crystal	space group	method	result
NaAuF<sub>4</sub> (sodium tetrafluoroaurate(III))	No. 140	HSE06 under pressure (with r²SCAN's cells and pressures)	HSE06 volume deformation potential of the minimum direct band gap 1.14 eV
LaMnGa	P-62m	DFT-r2SCAN	V/N 23.5 A^3/atom